Simulation summary

compound & symmetry & case & method & mean distance from H to 2 Al neighbours (for the defect's H, 100-site cell, one k-point) [Å] \\
\hline
θ-alumina & C2/m, monoclinic & Hf$_{Al}$-H$_{i}$ pair, q = 0, point group Cs & RPBE at r2SCAN's lattice & 1.772 \\